Simulation summary

DFT (LDA) gives Al9 Ti2 Y1 [#164] a volume per atom of 16 Å^3/atom.

DFT-r2SCAN gives Al2 In2 N1 Sb3 [#156] a volume per atom of 27 Å^3/atom.

DFT-r2SCAN predicts that TiSi2C3 [P3m1] (-0.5% biaxial strain in the (10-10) plane) has a lowest zone-centre optic mode frequency (negative when imaginary) of 140.9 cm^-1, a directionally averaged lattice thermal conductivity κL at 300 K of 138.0 W/(m·K), a κL perpendicular to c at 300 K of 174.0 W/(m·K), a κL along the c axis at 300 K of 65.91 W/(m·K) and a mean phonon thermal conductivity κph at 300 K, excluding phonon-isotope scattering of 158.0 W/(m·K).

PET-MAD-S 1.6 (machine-learned potential) predicts that alpha-CuInSe2 (+0.8% uniaxial strain parallel to [110]) has an energy relative to the unstrained structure of 0.255 meV per atom and a uniaxial stress (tension positive) of 0.431 GPa.

DFT (LDA) gives Pb2TiF8 [C2/m] (remark: doubtful) a conduction-band effective mass of 3.48 m_0.

PET-OMAD-S (machine-learned potential) predicts that Al1 As1 Ga2 P2 [#44] (+1% equibiaxial strain in (010)) has an energy relative to the unstrained structure of 2.030 meV per atom and an average in-plane stress (tensile positive) of 1.524 GPa.

CAM-B3LYP predicts that Bi1 Br6 K1 Sr1 [#149] has a lowest zone-centre optic mode frequency (negative when imaginary) of 25.12 cm^-1.

DFT-r2SCAN predicts that Hg1 O1 Sb1 Se1 [#5] has an E_form of -0.6 eV atom⁻¹.

r²SCAN+D3(BJ) gives Pb4SiGe3 [P3m1] a volume per atom of 31 Å^3/atom.

WC gives Bi1 Br6 Mg1 Tl1 [#149] (remark: doubtful) a conduction-band effective mass of 1.01 m_0.

DFT-PBEsol gives Cs1 In1 Rb1 Te2 Tl1 [#6] a hole eff. mass (directional harmonic avg.) of 0.808 m_0, an arithmetic mean of the Voigt and Reuss shear moduli of 5.94 GPa, a modulus of elasticity (Hill average) of 15.66 GPa, a maximum zone-centre vibrational frequency of the computational cell of 127.2 cm^-1, a ΔE_mix vs. Pm Cs2TlInTe2 and Pm Rb2TlInTe2 of -1.214 meV per atom and a Poisson's ratio from the Hill-averaged bulk and shear moduli of 0.317.

DFT-r2SCAN gives Cd6 S3 Se1 Te2 [#5] (strained +1.2% in shear between [100] and [010]) a lowest zone-centre optic mode frequency (negative when imaginary) of 36.71 cm^-1.